With DFT-r2SCAN, we obtain for the (010) surface of Rb2AsTe2 (C2/m) a surface energy of 0.1 J/m2.
With DFT-r2SCAN, we obtain for the (20-25) surface plane of rhombohedral calcium rhodium antimonide (Ca<sub>2</sub>Rh<sub>3</sub>Sb) (#166) a surface energy of 1.3 J/m2.